SrCl2 in R-3m was studied in rev-vdW-DF2, where its bulk elastic modulus equals 19 GPa. In experiments on SrCl2 (fluorite, Fm-3m), the bulk modulus is 33.5 GPa (single crystal, 300 K, adiabatic, Hill average from single-crystal elastic constants, ultrasonic pulse). MnFeCo4Ga2 in R-3m, no. 166 (R-3m order with 50% unlike pairs) was studied in MACE-MPA-0 (machine-learned potential), where its bulk elastic modulus equals 177 GPa.